* Ru4Ir4Co (I4/mmm): PBEsol density of states within about 0.2 eV of the Fermi level 0.913 states/eV per atom, shear modulus (Hill average) 229.8 GPa, Young's modulus (Hill average) 567.3 GPa, elastic constant C11 695.3 GPa, elastic constant C12 145.7 GPa, elastic constant C13 235.1 GPa
* Au2Ba (I41/amd), (110)-oriented surface, 9.4 Å slab: HSE06 (remark: doubtful) density of states within about 0.2 eV of the Fermi level 0.308 states/eV per atom
* MgLaSn6 (P4/mmm): PBEsol density of states within about 0.4 eV of the Fermi level 0.457 states/eV per atom
* Al7CuNiPt3 (Amm2): optB88-vdW density of states within about 0.4 eV of the Fermi level 0.371 states/eV per atom
* PdLaSb2 (P4/nmm), (100)-oriented surface, 4.5 Å slab: HSE06 (remark: doubtful) density of states within about 0.2 eV of the Fermi level 0.366 states/eV per atom
* AlCuFeTi (F-43m), neutral Cu_Ti defect, supercell size: 32 atoms: HSE06 density of states within about 0.4 eV of the Fermi level 0.320 states/eV per atom, spin polarisation near the Fermi level 2.52 %, net spin moment of the cell 13.41 μB, largest spin moment on one atom 2.689 μB
* CrFeRh4Ga2 (P4/mmm), Ir substituting for Rh, 1 in 16: PBEsol substitution energy 0.35 eV
* BaAg10Zn2 (P-1), neutral H interstitial, 26-atom cell: rev-vdW-DF2 density of states within about 0.4 eV of the Fermi level 0.308 states/eV per atom
* monoclinic NaSbS2 (C2/c), (001) surface, 14.2 Å film: r²SCAN surface energy 0.23 J/m2
* AlSc6N7 (C2/m), neutral v_Sc defect (site 3 of 3), relative to the pure elements, supercell of 42 atoms: PBEsol formation energy 9.40 eV
* BiLuSr2O6 (R-3), W_Bi defect, 1 of 4 replaced: r²SCAN lattice constant a 5.917 Å, lattice constant c 14.45 Å, mean distance from the doped site to its 6 nearest neighbours 1.939 Å, change in volume per atom -0.455 %
* In6N2P3As (P3m1), C substituting for N (site 2 of 2), 1 in 8: r²SCAN+rVV10 (remark: doubtful: the moment doesn't fit the electron count, so bands are partly filled on this k-mesh) net spin moment of the cell 0.682 μB, largest spin moment on one atom 0.076 μB
* Mg5Sr (P6/mmm), neutral H_i defect, supercell size: 72 atoms: r²SCAN density of states within about 0.4 eV of the Fermi level 0.526 states/eV per atom
* MgGa2Te4 (I-42m), (101) surface, 10.7 Å film: PBEsol ionization energy 5.28 eV
* Ga3B2As5 (Imm2), neutral As vacancy (next to 2 B and 2 Ga), 50-atom cell: r²SCAN mean outward shift of the defect site's first shell of neighbours 0.008 Å, largest shift of a host atom 0.572 Å
* InHfSc2 (P4/mmm), (110)-oriented surface, 6.9 Å slab: HSE06 calculated band gap 0.00 eV
* Ga5MnSc6 (Immm): PBEsol (remark: doubtful: it relaxed to a cell whose proportions differ from the given one's by over 8%) density of states within about 0.4 eV of the Fermi level 0.431 states/eV per atom
* NbMoVS6 (Cm), atomically thin sheet, N = 2 layers: r²SCAN-L (remark: doubtful) work function 5.85 eV
* AlFeBi2O6 (R-3), neutral v_Bi defect, relative to the pure elements, supercell of 40 atoms: PBEsol (remark: not the ground state) formation energy 3.01 eV
* Sn2Nb (I4/mmm): r²SCAN lattice constant a 3.657 Å, lattice constant c 9.305 Å, density 8.814 g/cm³, mean distance to the nearest neighbour 2.984 Å, shortest distance between two atoms 2.984 Å; vs measured: Sn2Nb (Fddd): density = 8.08 g/cm³
* CrMo4Ta3 (P4/mmm), (110)-oriented surface, 6.7 Å slab: HSE06 density of states within about 0.2 eV of the Fermi level 0.832 states/eV per atom
* L12 In3Yb, (111)-oriented surface, 5.3 Å slab: r²SCAN+SOC surface energy 0.71 J/m2
* Ga3ZnY2 (P3m1), (11-20)-oriented surface, 8.7 Å slab: r²SCAN density of states within about 0.2 eV of the Fermi level 0.417 states/eV per atom
* ScZnSn (Pnma), (010) surface, 4.3 Å film: PBEsol work function 4.29 eV